DFT results

According to TM, the Au_Zn defect (site 2 of 3) in La2Zn4Al3Si (space group C222) (1 in 12) has a density of states within about 0.4 eV of the Fermi level of 0.297 states/eV per atom. At the DFT-r2SCAN level, Ca5Bi3O12 (space group P-62m) shows a lattice constant a of 9.695 Å and a lattice constant c of 3.401 Å.